DFT results

Calculations on lead aluminum oxide (PbAl2O4) (Ama2) with DFT (r2SCAN) yield an electronic contribution to the dielectric constant of 3.46, a min. optical phonon freq. (Γ point) of 52 cm^-1 and a highest zone-centre phonon wavenumber with the longitudinal-optical (LO) correction of 949 cm^-1.